crystal; symmetry; system; functional; remark; electron effective mass [m_e]
Sn2GeSiO8; Cmm2, orthorhombic; -; DFT-LDA; -; 0.25
Y2Sc2InN5; R3m, rhombohedral; -1.5% biaxial strain in the (11-20) plane; AM05; doubtful; 0.32
Li5AgO2S; P4/mmm, tetragonal; -1.5% uniaxial strain along [100]; DFT (PBE); doubtful; 0.79
LiInPI; R3m, rhombohedral; at 0.5 GPa; PBE+D3(BJ); -; 0.38
Ba2ZrPbO6; Fm-3m, cubic; -3% biaxial strain in the (001) plane; DFT (PBEsol); -; 0.36
CaSrTi2O6; Amm2, orthorhombic; -; DFT (PBEsol); -; 0.62
Mg4ZrN4; P-43m, cubic; -; optB88-vdW; -; 0.36
lithium niobite (LiNbO2); -; -; DFT (PBE); -; 1.76